{"compound": "iodine adatom layer on the silicon-terminated Mo3Si(110) surface", "system": "slab cell with a surface area of 1.35 nm²", "method": "rev-vdW-DF2", "remark": "not checked against measurements", "mean formation energy per adsorbate at 7.4 per nm², against I2(g) [eV]": -1.28}
{"compound": "an adlayer of atomic B on Ir(111)", "system": "1.03 nm² cell", "method": "rev-vdW-DF2", "adlayer formation energy per adsorbate at 1.0/nm², with gaseous BH3 and H2 as reference states [eV]": -1.48, "adlayer formation energy per adsorbate at 3.9/nm², with gaseous BH3 and H2 as reference states [eV]": -1.37, "adlayer formation energy per adsorbate at 7.8/nm², with gaseous BH3 and H2 as reference states [eV]": -1.28, "adlayer formation energy per adsorbate at 9.7/nm², with gaseous BH3 and H2 as reference states [eV]": -1.26, "adlayer formation energy per adsorbate at 11.6/nm², with gaseous BH3 and H2 as reference states [eV]": -1.25, "adlayer formation energy per adsorbate at 23.3/nm², with gaseous BH3 and H2 as reference states [eV]": -1.15}
{"compound": "adlayer of MeCp on Al/Sc-terminated Al3Sc(111)", "system": "slab cell with a surface area of 1.16 nm²", "method": "rev-vdW-DF2", "remark": "not checked against measurements", "adlayer formation energy per adsorbate at 0.9/nm², with gaseous CH4 and H2 as reference states [eV]": 4.85, "adlayer formation energy per adsorbate at 1.7/nm², with gaseous CH4 and H2 as reference states [eV]": 4.94, "adlayer formation energy per adsorbate at 2.6/nm², with gaseous CH4 and H2 as reference states [eV]": 5.08}
{"compound": "CH2CHCH2(ads) layer on NiSi(010) (Ni/Si-term., b < a < c)", "system": "slab cell with a surface area of 1.16 nm²", "method": "optB88-vdW//rev-vdW-DF2", "remark": "not checked against measurements; the surface itself rearranges", "adlayer formation energy per adsorbate at 1.7/nm², with gaseous CH4 and H2 as reference states [eV]": 1.62}
{"compound": "NH2 overlayer on tetragonal MoSi2(112) with Si termination", "system": "slab cell with a surface area of 1.24 nm²", "method": "RPBE//rev-vdW-DF2", "remark": "not checked against measurements", "adlayer formation energy per adsorbate at 0.8/nm², with gaseous NH3 and H2 as reference states [eV]": -0.70}
{"compound": "hydrogen adatom layer on the silicon-terminated CoSi2(111) surface", "system": "slab cell with a surface area of 1.12 nm²", "method": "RPBE//rev-vdW-DF2", "remark": "not checked against measurements", "mean formation energy per adsorbate at 0.9 per nm², against H2(g) [eV]": -0.27, "mean formation energy per adsorbate at 2.7 per nm², against H2(g) [eV]": -0.30, "mean formation energy per adsorbate at 5.4 per nm², against H2(g) [eV]": -0.24, "mean formation energy per adsorbate at 10.8 per nm², against H2(g) [eV]": -0.19, "mean formation energy per adsorbate at 13.5 per nm², against H2(g) [eV]": -0.18, "mean formation energy per adsorbate at 16.1 per nm², against H2(g) [eV]": -0.11}
{"compound": "C2H5 adsorbed on Pt(111)", "system": "slab cell with a surface area of 1.29 nm²", "method": "r2SCAN+rVV10//rev-vdW-DF2", "remark": "a forced packing, past saturation", "adlayer formation energy per adsorbate at 10.1/nm², with gaseous CH4 and H2 as reference states [eV]": 2.10}
{"compound": "N-adsorbed RhSi(011) (MnP-type, Si-terminated, axes b < a < c)", "system": "slab cell with a surface area of 1.58 nm²", "method": "rev-vdW-DF2", "remark": "not checked against measurements", "mean formation energy per adsorbate at 0.6 per nm², against N2(g) [eV]": 0.69}
{"compound": "acac overlayer on the (211) face of rhodium", "system": "1.07 nm² cell, acac: acetylacetonate", "method": "rev-vdW-DF2", "remark": "not checked against measurements; a forced packing, past saturation", "integral formation energy per adsorbate at 5.6 nm⁻² coverage, vs. CH4(g), H2O(g) and H2(g) [eV]": 5.82}
{"compound": "iodine adatom layer on the aluminum-terminated Al3Ta(110) surface", "system": "slab cell with a surface area of 1.4 nm²", "method": "rev-vdW-DF2", "remark": "not checked against measurements", "mean formation energy per adsorbate at 6.5 per nm², against I2(g) [eV]": -1.43}
{"compound": "fluorine adatom layer on the silicon-terminated NbSi2(10-12) surface", "system": "slab cell with a surface area of 1.53 nm²", "method": "r2SCAN+rVV10//rev-vdW-DF2", "remark": "not checked against measurements; the surface itself rearranges; may be far too high, as forms that rebuild the surface were set aside", "mean formation energy per adsorbate at 16.3 per nm², against F2(g) [eV]": -4.12, "mean formation energy per adsorbate at 17.6 per nm², against F2(g) [eV]": -4.11, "mean formation energy per adsorbate at 19.6 per nm², against F2(g) [eV]": -4.05}
{"compound": "CN adsorbed on Ru(0001)", "system": "slab cell with a surface area of 1.02 nm²", "method": "rev-vdW-DF2", "remark": "at best metastable in rev-vdW-DF2", "integral formation energy per adsorbate at 11.8 nm⁻² coverage, vs. CH4(g), NH3(g) and H2(g) [eV]": 2.82}
{"compound": "N adlayer on the Si-terminated C54 TiSi2(111) surface", "system": "slab cell with a surface area of 1.36 nm²", "method": "r2SCAN+rVV10//rev-vdW-DF2", "remark": "not checked against measurements; the surface itself rearranges", "mean formation energy per adsorbate at 17.6 per nm², against N2(g) [eV]": -1.37, "mean formation energy per adsorbate at 20.6 per nm², against N2(g) [eV]": -1.39}
{"compound": "Cp/Mo(111)", "system": "slab cell with a surface area of 1.2 nm²", "method": "r2SCAN+rVV10//rev-vdW-DF2", "remark": "not checked against measurements", "adlayer formation energy per adsorbate at 0.8/nm², with gaseous CH4 and H2 as reference states [eV]": 4.15, "adlayer formation energy per adsorbate at 1.7/nm², with gaseous CH4 and H2 as reference states [eV]": 4.34, "adlayer formation energy per adsorbate at 2.5/nm², with gaseous CH4 and H2 as reference states [eV]": 4.44, "adlayer formation energy per adsorbate at 3.3/nm², with gaseous CH4 and H2 as reference states [eV]": 4.56, "adlayer formation energy per adsorbate at 4.2/nm², with gaseous CH4 and H2 as reference states [eV]": 5.02}
{"compound": "adlayer of dmap on Al/Ni-terminated NiAl(110)", "system": "0.94 nm² cell, dmap: 1-dimethylamino-2-propoxide", "method": "rev-vdW-DF2", "remark": "not checked against measurements", "ΔEf per adsorbate at θ = 1.1 nm⁻² (ref. CH4(g), H2O(g), NH3(g), H2(g)) [eV]": 2.96, "ΔEf per adsorbate at θ = 2.1 nm⁻² (ref. CH4(g), H2O(g), NH3(g), H2(g)) [eV]": 3.29, "ΔEf per adsorbate at θ = 3.2 nm⁻² (ref. CH4(g), H2O(g), NH3(g), H2(g)) [eV]": 3.48, "ΔEf per adsorbate at θ = 4.3 nm⁻² (ref. CH4(g), H2O(g), NH3(g), H2(g)) [eV]": 3.66}
{"compound": "an adlayer of N(CH3)2 on Si-terminated ZrSi2(021) (axes c < a < b)", "system": "0.92 nm² cell", "method": "optB88-vdW//rev-vdW-DF2", "remark": "not checked against measurements", "integral formation energy per adsorbate at 1.1 nm⁻² coverage, vs. CH4(g), NH3(g) and H2(g) [eV]": 0.42, "integral formation energy per adsorbate at 2.2 nm⁻² coverage, vs. CH4(g), NH3(g) and H2(g) [eV]": 0.81, "integral formation energy per adsorbate at 3.3 nm⁻² coverage, vs. CH4(g), NH3(g) and H2(g) [eV]": 0.94, "integral formation energy per adsorbate at 4.4 nm⁻² coverage, vs. CH4(g), NH3(g) and H2(g) [eV]": 1.07, "integral formation energy per adsorbate at 5.5 nm⁻² coverage, vs. CH4(g), NH3(g) and H2(g) [eV]": 1.30}
{"compound": "an adlayer of SiF on W(110)", "system": "1.14 nm² cell", "method": "optB88-vdW//rev-vdW-DF2", "remark": "a forced packing, past saturation", "integral formation energy per adsorbate at 14.1 nm⁻² coverage, vs. HF(g), SiH4(g) and H2(g) [eV]": -1.82}
{"compound": "adsorbed CH3C layer on N-terminated ε-phase TaN(10-11)", "system": "slab cell with a surface area of 1.12 nm²", "method": "optB88-vdW//rev-vdW-DF2", "remark": "not checked against measurements; the surface itself rearranges; at best metastable in rev-vdW-DF2; lies above a mixture of thinner and denser layers in rev-vdW-DF2", "adlayer formation energy per adsorbate at 8.9/nm², with gaseous CH4 and H2 as reference states [eV]": 2.17}
{"compound": "adlayer of NiCp on Ni-terminated δ-Ni2Si(100) (axes b < a < c)", "system": "slab cell with a surface area of 1.57 nm²", "method": "r2SCAN+rVV10//rev-vdW-DF2", "remark": "not checked against measurements; lies above a mixture of thinner and denser layers in rev-vdW-DF2", "adlayer formation energy per adsorbate at 1.9/nm², with bulk Ni, gaseous CH4 and gaseous H2 as reference states [eV]": 5.04, "adlayer formation energy per adsorbate at 5.1/nm², with bulk Ni, gaseous CH4 and gaseous H2 as reference states [eV]": 6.32}
{"compound": "adlayer of Cp on Mo/N-terminated β-Mo2N(001)", "system": "slab cell with a surface area of 1.62 nm²", "method": "RPBE//rev-vdW-DF2", "remark": "not checked against measurements", "adlayer formation energy per adsorbate at 0.6/nm², with gaseous CH4 and H2 as reference states [eV]": 5.81, "adlayer formation energy per adsorbate at 1.2/nm², with gaseous CH4 and H2 as reference states [eV]": 5.87, "adlayer formation energy per adsorbate at 1.9/nm², with gaseous CH4 and H2 as reference states [eV]": 5.89, "adlayer formation energy per adsorbate at 2.5/nm², with gaseous CH4 and H2 as reference states [eV]": 6.00, "adlayer formation energy per adsorbate at 3.1/nm², with gaseous CH4 and H2 as reference states [eV]": 6.17, "adlayer formation energy per adsorbate at 3.7/nm², with gaseous CH4 and H2 as reference states [eV]": 6.34}
{"compound": "adlayer of EtCp on Co/Si-terminated CoSi(100)", "system": "slab cell with a surface area of 1.56 nm²", "method": "r2SCAN+rVV10//rev-vdW-DF2", "remark": "not checked against measurements; at best metastable in rev-vdW-DF2; the slab's lower magnetic state isn't used", "adlayer formation energy per adsorbate at 5.1/nm², with gaseous CH4 and H2 as reference states [eV]": 7.91}
{"compound": "an adlayer of atomic F on Si-terminated Mo5Si3(110)", "system": "1.01 nm² cell", "method": "r2SCAN+rVV10//rev-vdW-DF2", "remark": "not checked against measurements", "mean formation energy per adsorbate at 1.0 per nm², against F2(g) [eV]": -4.06, "mean formation energy per adsorbate at 4.0 per nm², against F2(g) [eV]": -4.01, "mean formation energy per adsorbate at 6.0 per nm², against F2(g) [eV]": -3.99, "mean formation energy per adsorbate at 8.0 per nm², against F2(g) [eV]": -3.94, "mean formation energy per adsorbate at 9.9 per nm², against F2(g) [eV]": -3.92, "mean formation energy per adsorbate at 11.9 per nm², against F2(g) [eV]": -3.88}
{"compound": "adlayer of NiCp on Si-terminated NiSi2(111)", "system": "slab cell with a surface area of 1.54 nm²", "method": "rev-vdW-DF2", "remark": "not checked against measurements; the surface itself rearranges; at best metastable in rev-vdW-DF2", "adlayer formation energy per adsorbate at 5.2/nm², with bulk Ni, gaseous CH4 and gaseous H2 as reference states [eV]": 5.84}
{"compound": "OH adsorbate layer on the Si termination of HfSi(210) (axis convention b < c < a)", "system": "slab cell with a surface area of 1.07 nm²", "method": "rev-vdW-DF2", "remark": "not checked against measurements; lies above a mixture of thinner and denser layers in rev-vdW-DF2", "adlayer formation energy per adsorbate at 5.6/nm², with gaseous H2O and H2 as reference states [eV]": -1.13, "adlayer formation energy per adsorbate at 11.2/nm², with gaseous H2O and H2 as reference states [eV]": -0.95}